First-principles data

We ran DFT-PBEsol on a molybdenum-on-cadmium substitution (Mo_Cd) in cadmium indium oxide [I4_1/amd] (1 of 4 replaced) (remark: doubtful: the moment doesn't fit the electron count, so bands are partly filled on this k-mesh) and found that its total magnetic moment per cell is 2.111 μ_B and its maximum site-projected spin moment is 1.096 μ_B.

When a platinum-on-palladium substitution (Pt_Pd) (site 4 of 4) in Co7Ni3Pd4 [P3m1] (dopant: Pt, 8.33%) is calculated with DFT-PBEsol (remark: doubtful: differences from other cells or methods may come from unequal k-meshes, smearings or other settings), the total magnetic moment per cell is 44.43 μ_B.

We ran HLE17 on a tin-on-gallium substitution (Sn_Ga) in AlGaNiO4 [Imma] (1 of 4 replaced) (remark: not the ground state; doubtful) and found that its total magnetic moment per cell is 7.069 μ_B.

We ran DFT (LDA) on Re substituting for S in beta-GaS [P63/mmc] (1 in 16) and found that its total magnetic moment per cell is 3 μ_B and its maximum site-projected spin moment is 2.223 μ_B.

When a bismuth-on-tellurium substitution (Bi_Te) in ordered ZnSe0.75Te0.25 [Pmm2] (1 of 4 replaced) is calculated with MVS (remark: doubtful), the total magnetic moment per cell is 0.996 μ_B.

We ran N12 on Zn substituting for Na (site 1 of 2) in Na2NiGaF7 [Imma] (1 in 8) (remark: not the ground state) and found that its total magnetic moment per cell is 7 μ_B and its maximum site-projected spin moment is 1.552 μ_B.

We ran optPBE-vdW on a neutral gallium-site vacancy (V_Ga) (site 4 of 6) in AsGa3NP [P3m1] (simulation box of 36 atoms) (remark: doubtful) and found that its total magnetic moment per cell is 1 μ_B.

We ran DFT (r2SCAN) on a neutral antimony-site vacancy (V_Sb) (site 5 of 6) in Al4GaInSb6 [P1] (simulation box of 24 atoms) (remark: doubtful) and found that its total magnetic moment per cell is 0.333 μ_B and its maximum site-projected spin moment is 0.053 μ_B.